At the HSE level, a (11-20)-oriented TlGeSbBr6 surface (P312, no. 149) (film 7.1 angstroms in thickness) (remark: doubtful: the cells may differ in a second way, such as a distortion that only some of them made, so their differences needn't come from the stated change) shows a theoretical bandgap energy of 3.29 eV.
According to r2SCAN+SOC, CaPtAs (P-6m2, no. 187) has a DOS within ~0.2 eV of E_F of 0.519 states/eV per atom.
According to r²SCAN, a thin film exposing the (101) face of TiHg (ca. 14 Å thick) has a total magnetic moment per atom of 0.59 μB/atom.
At the r2SCAN+rVV10 level, the (11-20) surface of Co2PtNiCu4 (P3m1) (3.8 Å film) (remark: doubtful: it includes the strain energy of another functional's geometry) shows a specific surface energy of 2.27 J m-2.
According to PET-MAD-S 1.6 (machine-learned potential), ordered GaP0.2Sb0.8 (Imm2, no. 44) has a formation energy of -0.26 eV per atom.
At the r2SCAN+rVV10 level, a neutral vacancy on the Nb sublattice in NbVFe2 (P4/mmm, no. 123) (periodic cell with 32 atoms) (remark: doubtful) shows a DOS within ~0.4 eV of E_F of 0.854 states/eV per atom, a spin polarization near the Fermi level of 10.37 %, a net spin magnetic moment per cell of 18.82 μB and a maximum site-projected spin moment of 2.473 μB.
According to r²SCAN, Ga replacing Al in MnAl (P4/mmm, no. 123) (dopant: Ga, 25%) has a DOS within ~0.4 eV of E_F of 0.467 states/eV per atom, a spin polarization near the Fermi level of -41.48 %, a net spin magnetic moment per cell of 10.11 μB and a maximum site-projected spin moment of 2.598 μB.
At the r2SCANh level, vanadium replacing Cu in Cu2ZnSnS4 (I-42m, no. 121) (substituted fraction x = 1/8) (remark: doubtful: the cell isn't fully relaxed) shows a theoretical largest energy gap near the Fermi level of 0.732 eV, a theoretical electronic gap between occupied and empty levels of 0.000 eV, a net spin magnetic moment per cell of 3.25 μB and a maximum site-projected spin moment of 2.472 μB.
According to r²SCAN, InGa3As2Sb2 (Cm) has a formation energy of -0.27 eV per atom.
At the MS-PBEl level, a neutral vacancy on the Ca sublattice (12-fold site) in Ca5Ag (C2/m, no. 12) (periodic cell with 36 atoms) shows a DOS within ~0.4 eV of E_F of 1.016 states/eV per atom.
At the HSE12s level, the (11-20) surface of BaSrNCl (R3m) (3.9 Å film) shows a theoretical bandgap energy of 1.72 eV.
At the GGA-PBEsol level, a neutral vacancy on the La sublattice in La2Zn7Ga (P-4m2, no. 115) (30-atom supercell, referenced to the pure elements) shows a defect formation enthalpy ΔH_f of 3.81 eV.
At the HSE level, CsK2Cr3Te6 (C2/m, no. 12) (remark: doubtful: it includes the strain energy of another functional's geometry) shows a mixing energy relative to CsCrTe2 and KCrTe2 in the R-3m structure of 9.126 meV per atom.
At the PET-OMAD-S (machine-learned potential) level, a neutral W vacancy (site 3 of 6) in TaNbW14 (Cmmm) (32-atom cell, from the pure elements) shows a defect formation enthalpy ΔH_f of 3.38 eV.
According to SevenNet-l3i5 (machine-learned potential), a neutral Ta-on-Ti antisite in TiTaSi (P31m) (27-atom cell, from the pure elements) has a defect formation enthalpy ΔH_f of 0.41 eV.
At the r2SCAN+D4 level, a neutral P vacancy (site 2 of 2) in Ga2Al2P3Sb (Amm2) (32-atom cell) shows a theoretical electronic gap between occupied and empty levels of 0.000 eV.
At the GGA-PBEsol level, In replacing Mn in Heusler Co2MnGa (substituted fraction x = 1/8) shows a ΔE_sub of 1.24 eV.
At the optPBE-vdW level, Y3LuSi4 (Cm, no. 8) shows a formation energy of -0.81 eV per atom.
At the HISS level, Sc4CNO2 (I4/mmm) shows a theoretical bandgap energy of 0.00 eV.
At the PBEsol+DMFT level, Sc2FeC2 (C2/m, no. 12) shows a largest local d moment surviving at long times in the paramagnet of 0.669 μB, a largest equal-time local magnetic moment of any d shell of 1.853 μB and a m*/m_band of 1.764.
According to sX-LDA, a (001)-oriented Ba2HfS2Se2 surface (I4/mmm, no. 139) (film 16.2 angstroms in thickness) (remark: doubtful: it includes the strain energy of another functional's geometry) has a specific surface energy of 0.37 J m-2.
According to LAK, the (010) surface of InAl2P2As (Cm) (10.0 Å film) has a VBM depth below vacuum of 5.83 eV.
At the GGA-PBEsol level, a neutral vacancy on the Ag sublattice (site 1 of 2) in Ag2PbSnCl6 (R3, no. 146) (periodic cell with 30 atoms) (remark: doubtful: the moment doesn't fit the electron count, so bands are partly filled on this k-mesh) shows a net spin magnetic moment per cell of 0.778 μB and a maximum site-projected spin moment of 0.180 μB.
According to SevenNet-l3i5 (machine-learned potential), PuOF (P4/nmm) has a V/N of 15.1 Å^3/atom.